Within WC, Fe3Co2 (space group I4/mmm) (remark: doubtful: it includes the strain energy of another functional's geometry) is found to have a ΔHf of 0.00 eV per atom. Within r²SCAN+D3(BJ)-ATM, La6P2SbAs3 (space group Cm) (remark: doubtful: it includes the strain energy of another functional's geometry) is found to have a ΔHf of -1.77 eV per atom. Within r²SCAN, WMoIrCu (space group Pmm2) (at 10 GPa) is found to have a largest Ir–ligand distance in the first coordination shell of 2.807 Å and a dilatation ΔV/V of -3.169 %. TeAsI (space group P3m1) was studied in PET-MAD-S 1.6+D3(BJ) (machine-learned potential), where its lowest q = 0 optical phonon frequency ν_opt (minus sign if imaginary) equals 68.37 cm⁻¹. Within GGA-PBEsol, trigonal Li2SiTe3 (space group #157) is found to have a ΔHf of -0.40 eV per atom. A sheet of Sn4Se3Te (+0.75% biaxial strain in its plane) was studied in GW (G0W0 from r²SCAN), where its theoretical lowest direct bandgap equals 2.175 eV. Within GGA-PBEsol, rhombohedral PbGe8C (space group #160) (remark: doubtful: the k-mesh, or the interpolation on it, may be too coarse) is found to have a near-Fermi-level density of states (DOS, window half-width ≈ 0.2 eV) of 0.152 states/eV per atom. orthorhombic CaCuO2 (space group #65) (+1% [001] uniaxial strain) was studied in GGA-PBEsol, where its cell volume per atom equals 11.6 Å^3/atom. orthorhombic ordered Cs1.5K0.5PdH2 (space group #38) was studied in vdW-DF3-opt1 (remark: doubtful), where its hole effective mass (harmonic mean over directions) equals 0.977 m0. monoclinic Pd5Cu3 (space group #12) was studied in MACE-MPA-0 (machine-learned potential) (remark: doubtful), where its relative energy vs. the P4/mmm polymorph equals 72.12 meV per atom. monoclinic Sr2Bi2O2Se3 (space group #12) (under biaxial strain of +1.5% in the (001) plane) was studied in HSE06, where its theoretical energy band gap equals 1.74 eV. Within GGA-PBEsol, NaLi5Se6 (space group R32) is found to have a near-Fermi-level density of states (DOS, window half-width ≈ 0.4 eV) of 0.317 states/eV per atom. Within TM, orthorhombic Ta3V3N10 (space group #38) (under biaxial strain of +0.5% in the (001) plane) is found to have a hole effective mass (harmonic mean over directions) of 0.450 m0. Within LDA, ZrPd2O6 (space group P-31m) is found to have a cell volume per atom of 10.9 Å^3/atom. triclinic C10H14FeN4O12 (space group #2) was studied in rVV10, where its largest local spin magnetic moment μ_spin equals 3.525 Bohr magnetons. monoclinic LaY2Co4Ga2 (space group #12) was studied in GAM, where its near-Fermi-level density of states (DOS, window half-width ≈ 0.2 eV) equals 1.048 states/eV per atom, its spin polarisation in the vicinity of the Fermi level equals -37.70 % and its largest local spin magnetic moment μ_spin equals 1.375 Bohr magnetons. Within HSE06, chalcopyrite lithium gallium diselenide is found to have a ΔHf of -1.05 eV per atom. Within r²SCAN, orthorhombic CoRu2Al2 (space group #44) is found to have a near-Fermi-level density of states (DOS, window half-width ≈ 0.2 eV) of 0.664 states/eV per atom. In3GaNAs3 (space group R3m) (at 4 GPa) was studied in SCAN+rVV10, where its near-Fermi-level density of states (DOS, window half-width ≈ 0.2 eV) equals 0.113 states/eV per atom. Within r²SCAN, monoclinic LaAuAl (space group #12) is found to have a ΘD (elastic) of 189.1 K. Within HSE06, Zr2Ti2Au (space group Cmmm) is found to have a near-Fermi-level density of states (DOS, window half-width ≈ 0.2 eV) of 0.736 states/eV per atom. Within r²SCAN+SOC, RbNaPb2Sb2 (space group P3m1) (remark: doubtful: the gap is so narrow that the bands may be crossed or inverted) is found to have a theoretical energy band gap of 0.04 eV. Within GGA-PBEsol, orthorhombic MnFe5PtNi (space group #38) is found to have a ΔHf of 0.04 eV per atom. Within r²SCAN, orthorhombic LaCuAg3Si2 (space group #38) (under biaxial strain of +1.5% in the (001) plane) is found to have a cell volume per atom of 18.4 Å^3/atom. tetragonal Co4Rh5Zn (space group #123) was studied in r²SCAN, where its D_calc equals 10.51 g/cm³, its nearest-neighbor distance averaged over all atoms equals 2.571 Å, its unit-cell edge length a equals 2.742 Å, its unit-cell edge length c equals 17.15 Å and its ⟨dNN⟩ (Co site, 8-fold coordination) equals 2.578 Å. Within rev-vdW-DF2, rhombohedral NbSn2S3Se3 (space group #146) is found to have a cell volume per atom of 24.5 Å^3/atom. Within SOGGA, tetragonal Ti3AuIn2 (space group #123) is found to have a ΔHf of -0.30 eV per atom. tetragonal ScPd2Co (space group #123) was studied in PBEsol+DMFT, where its largest paramagnetic-state d-shell local moment at long times equals 1.542 Bohr magnetons, its largest instantaneous d-electron local moment equals 1.788 Bohr magnetons and its QP mass enhancement equals 5.559. monoclinic CaTeO3 (calcium tellurite) (space group #14) was studied in r²SCAN, where its hole effective mass (harmonic mean over directions) equals 3.400 m0. rhombohedral ordered Hg0.25Zn0.75S (space group #160) was studied in GGA-PBEsol, where its cell volume per atom equals 20.7 Å^3/atom. Within r²SCAN, tetragonal Pb3SnHf2O9 (space group #123) (at p = 1.5 GPa) is found to have a unit-cell edge length a of 4.102 Å, a unit-cell edge length c of 12.24 Å, a D_calc of 10.00 g/cm³, a nearest-neighbor distance averaged over all atoms of 2.210 Å and a ⟨dNN⟩ (Hf site, 6-fold coordination) of 2.051 Å. Within LDA+U, rhombohedral TlUF6 (space group #148) is found to have a cell volume per atom of 15.5 Å^3/atom.